{"formula": "bare W(110) versus amorphous Si3N4 with 4.3 NH2 and 4.3 NH per nm²", "case": "initial uptake of Mo(CO)6 after the inhibitor N,N-dimethylaniline (100 Pa; a full layer wherever it stays), precursor at 10 Pa", "xc": "transition-state theory on rev-vdW-DF2//r2SCAN+rVV10 (no better than guessing on published processes)", "remark": "this method missed its lab check on sticking probabilities; first steps on ideal surfaces, not a film's selectivity; one patch of a glass that a learned potential made; the slab has a lower form; this approach missed its lab check on selectivity; uptake on W(110) may be too low", "lg of the substrate-to-substrate uptake rate ratio, W(110) divided by Si3N4, T = 150 °C": 4.9, "lg of the substrate-to-substrate uptake rate ratio, W(110) divided by Si3N4, T = 250 °C": 3.5, "lg of the substrate-to-substrate uptake rate ratio, W(110) divided by Si3N4, T = 350 °C": 2.6}